Computed values

Task: estimate the r²SCAN result for AlAsB$_2$GaSb$_3$ [Pm].
Answer: mean separation ⟨d⟩ between boron and its 4 closest neighbors 2.335 Å and mean separation ⟨d⟩ between gallium and its 4 closest neighbors 2.518 Å

Q: What does LDA give for Pb5SnS5Se [P3m1]?
A: The ΔE$_f$ is -0.66 eV atom⁻¹.